First-principles data

Formula, Case, Theory, Remark, Result
bare Co(0001) slab, "WCl5 adsorbed, 0.84 nm² supercell", transition-state theory on rev-vdW-DF2//r2SCAN+rVV10, this method missed its lab check on desorption; its electronic state is in doubt, Arrhenius activation energy of molecular desorption (250 °C) 3.67 eV; log10 of the rate constant of molecular desorption in s⁻¹ (150 °C) -25.7; log10 of the rate constant of molecular desorption in s⁻¹ (250 °C) -17.3; log10 of the rate constant of molecular desorption in s⁻¹ (350 °C) -11.7; log10 of the rate constant of molecular desorption in s⁻¹ (450 °C) -7.6
wurtzite ZnO with Mg on 66.7% of the cation sites, "(0001) film at +1% biaxial strain, one quasi-random Mg32Zn16O48 cell, single domain", PBEsol, not checked against measurements, elastic constant C11 189 GPa; elastic constant C12 104 GPa; elastic constant C13 98 GPa; elastic constant C33 130 GPa; elastic constant C44 51 GPa
[001] symmetric tilt boundary Σ17(410) in Au (fcc), -, RPBE, not checked against measurements, work of separation 1.00 J/m²
SiH₄* + F* → SiH₃* + HF* on Ru/Si-terminated CsCl-type RuSi(110), -, rev-vdW-DF2, not checked against measurements, reaction energy (each species adsorbed separately) 0.86 eV